DFT results

Compound	System	Theory	Remark	Thermodynamic transition level ε(+2/+1) relative to the 4H-SiC valence band maximum [eV]	Thermodynamic transition level ε(+1/0) relative to the 4H-SiC valence band maximum [eV]	Thermodynamic transition level ε(0/-1) relative to the 4H-SiC valence band maximum [eV]	Thermodynamic transition level ε(-1/-2) relative to the 4H-SiC valence band maximum [eV]
interstitial C near the interface between nitrided SiO₂ and the (112̄0) face of 4H-SiC	7.3 Å into the 4H-SiC from interface 2, bonded to 1 C + 2 Si at charge +2, bonded to 1 C + 3 Si at charge -2	TASK	one site in one model; the same calculation in HSE06 missed its lab check	0.78	1.27	2.25	2.51